Calculated properties

Within r2SCAN+rVV10//rev-vdW-DF2, the dissociation SiH<sub>2</sub>I<sub>2</sub>* → SiHI<sub>2</sub>* + H* on the mixed Ru/Si-terminated RuSi(110) surface (CsCl structure) precovered with 3.1 PF<sub>3</sub> per nm² (0.97 nm² cell) (remark: the same calculation in rev-vdW-DF2 missed its lab check on clean surfaces' barriers) is found to have a reverse activation barrier from the separately adsorbed products of 1.04 eV and an energy of the transition state relative to the gas-phase reactant of -0.90 eV.
A complex of As at a substitutional site and Te at a substitutional site in c-Si (net spin 1 μB at charge +2 and 0 μB at charge +1) was studied in r2SCAN (remark: it has rearranged away from the named sites; the pair isn't bound at some charges; one vibration describes it poorly; one charge would lose its carrier to a band; from an extrapolated curve; such values missed their lab check), where its Huang Rhys factor (charge +2, from the geometry of charge +1) equals 32.
A Zn atom (bonded to 4 O; 3.05 Å from the defect) at an O vacancy holding one H (charge -1; as H on metal; the missing O was bonded to 2 In and 2 Zn; nearest metals In at 1.9 Å, Zn at 2.1 Å, Zn at 2.1 Å, In at 2.2 Å and Zn at 3.5 Å) in indium zinc oxide (amorphous, 1 In per 2 Zn) was studied in r2SCAN (remark: not checked against measurements; a learned potential made the glass; it may ionize in a larger cell; metals trap two of the electrons, and in HSE06 such forms are almost never as stable as charge +1; without the cell's charged background, about 0.2 eV higher per unit of positive charge; with the core hole its sign may differ), where its initial-state Zn 1s binding-energy shift (relative to its element's mean in the defect-free film) equals -0.42 eV and its initial-state Zn 1s binding-energy shift (relative to the same atom without the defect) equals -0.01 eV.
An O atom (bonded to 2 In and 1 Ga; 3.86 Å from the defect) at an O vacancy (charge +2; the missing O was bonded to 4 In; nearest metals In at 2.2 Å, In at 2.4 Å, In at 2.5 Å, In at 2.5 Å and In at 3.0 Å) in amorphous In-Ga-Zn oxide (In:Ga:Zn = 3:2:1) was studied in r2SCAN (remark: such values missed their lab check; a learned potential made the glass), where its quadrupole coupling C_Q of ¹⁷O equals 4.86 MHz and its field-gradient asymmetry η equals 0.17.
Within rev-vdW-DF2, Si<sub>2</sub>H<sub>6</sub> adsorbate on CoSi<sub>2</sub>(111) (Si termination) precovered with acetylacetonate at 3.4 nm⁻² (1.49 nm² cell, acac: acetylacetonate) (remark: this method missed its lab check on clean surfaces; the layer has a lower arrangement that the search missed) is found to have an adsorption energy (negative if bound) of -0.27 eV.
The reaction O-H* + ZnMe2 → O-ZnMe* + CH4 (first ligand exchange) on hydroxylated α-Al<sub>2</sub>O<sub>3</sub>(0001) surface bearing 15.3 bridging OH per nm² (1.37 nm² cell) was studied in r2SCAN+rVV10, where its highest occupied level of the slab (before the step, relative to vacuum) equals -5.57 eV, its lowest unoccupied level of the slab (before the step, relative to vacuum) equals -0.60 eV and its change in the cell's outward dipole (at the transition state, from the surface before the step) equals -0.35 e Å.
Mo on Si's site at the C core of the 90° Shockley partial in SiC in F-43m, cubic (Burgers vector 1/6⟨112⟩, line along ⟨110⟩, glide plane (111), core structure: glide set, with the double-period reconstruction, one defect per 12.3 Å of line) was studied in r2SCAN (remark: this method missed its lab check in Si), where its binding energy to the dislocation (positive if they attract, Fermi level at mid-gap, charge 0 at the core and +1 in the bulk) equals 1.66 eV, its binding energy to the dislocation (positive if they attract, charge +1) equals 1.17 eV and its binding energy to the dislocation (positive if they attract, charge 0) equals 1.74 eV.
Within RPBE//r2SCAN+rVV10, a neutral Al atom on Ge's site in clean Ge(001)-2×1, strained by −3.0% in its plane (1.20 nm² cell) (remark: r2SCAN+rVV10 missed its lab check) is found to have a segregation energy from the ninth atomic layer to the top atomic layer (negative if favourable) of -0.25 eV, a segregation energy from the ninth atomic layer to the second atomic layer (negative if favourable) of -0.05 eV, a segregation energy from the ninth atomic layer to the third atomic layer (between the dimer rows) (negative if favourable) of -0.19 eV, a segregation energy from the ninth atomic layer to the third atomic layer (under a dimer row) (negative if favourable) of -0.12 eV, a segregation energy from the ninth atomic layer to the fourth atomic layer (between the dimer rows) (negative if favourable) of -0.08 eV and a segregation energy from the ninth atomic layer to the fourth atomic layer (under a dimer row) (negative if favourable) of 0.02 eV.
In on the C site in WC in P-6m2, hexagonal (rich limits set by the pure elements or spontaneous vacancies, ignoring other compounds) was studied in RPBE on r2SCAN geometries (remark: not checked against measurements), where its solution energy (W-rich, In from bulk In) equals 10.42 eV and its solution energy (C-rich, In from bulk In) equals 10.83 eV.
Within one-shot HSE06 on r2SCAN+rVV10 orbitals and geometries, an unsupported (111) nanosheet comprising 6 cationic layers of orthorhombic Pca21-ZrO<sub>2</sub> (polar axis c, 1×2 cell, with 2 × (OH⁻ added on the positive face and H⁺ added on the negative face), doped with 1 Si for Zr per 92 Å² cell, dopants in the outermost cation layer at the polarization's negative face) (remark: not checked against measurements; sensitive to the arrangement of H; the k-mesh can miss a band edge) is found to have an ionisation energy (polarization's positive face) of 7.15 eV, an ionisation energy (polarization's negative face) of 7.17 eV, an electron affinity (polarization's positive face) of 1.85 eV, an electron affinity (polarization's negative face) of 1.87 eV and a computed band gap (counting any surface states) of 5.3 eV.
Within RPBE on r2SCAN geometries, dissolved Au in W<sub>2</sub>C in P-31m, trigonal (rich limits set by the pure elements or spontaneous vacancies, ignoring other compounds) (remark: the same calculation in r2SCAN missed its lab check) is found to have an equilibrium activation energy of diffusion by W vacancies, from its most stable site (W-rich) of 4.03 eV and an equilibrium activation energy of diffusion by W vacancies, from its most stable site (C-rich) of 3.98 eV.
Within PBEsol on rescaled r2SCAN geometries, a free-standing 1.47 nm thick (100) film of Cu<sub>3</sub>Al in Pmmn, orthorhombic (with the a axis shorter than b, 7 atomic layers) is found to have a density of states at the Fermi level of 0.353 states/(eV atom).
Within HSE06 on r2SCAN geometries, ZnTe:N (F-43m, [N] = 1.1×10²¹ cm⁻³, 6.25% of the Te sublattice) (periodic array of neutral dopants, at the undoped r2SCAN+rVV10 lattice, no spin-orbit coupling) (remark: this method missed its lab check) is found to have a computed change in the band gap (undoped host with as many holes in jellium) of -0.010 eV, a rise of the absorption edge (undoped host with as many holes in jellium) of 0.460 eV, an optical effective mass (undoped host with as many holes in jellium) of 0.533 m_e and a unscreened plasma energy (undoped host with as many holes in jellium) of 1.70 eV.
A free-standing 0.44 nm thick (110) film of Ru<sub>2</sub>Al<sub>3</sub> in I4/mmm, tetragonal (2 atomic layers) was studied in PBEsol on rescaled r2SCAN geometries (remark: not checked against measurements), where its excess energy over the bulk crystal (0 K) equals 0.913 eV/atom and its excess energy per nominal surface area (0 K) equals 2.36 J/m².
Within rev-vdW-DF2, SiH2F2 adsorbed on Si/Ti-terminated Ti5Si3(0001) (remark: the program warned about an electronic state) is found to have a shortest bond from adsorbate F to surface Ti of 2.15 Å, a shortest bond from adsorbate Si to surface Ti of 2.54 Å, a shortest bond from adsorbate H to surface Ti of 1.85 Å, a longest F-Si bond length within the adsorbate of 1.73 Å and a Si-H bond length within the adsorbate of 1.64 Å.
An ordered monolayer of the carboxylic acid C7H6O2 (R-COOH → RCOO* + H*, R = phenyl, H* on a surface anion) on clean monoclinic ZrO<sub>2</sub>(001) (3.73 molecules per nm², 1 per cell) was studied in optB88-vdW on rev-vdW-DF2 geometries (remark: not checked against measurements; the surface may rebuild to a lower form; includes a rearrangement of the surface), where its reaction energy per molecule (from the uncoated surface and the gas, negative if favourable) equals -2.80 eV.